Calculated properties

GaAlN₂ (#160), uniaxial strain ε = -0.5% along [11̄00]; PBEsol; avg. transverse strain εT: 0.126 %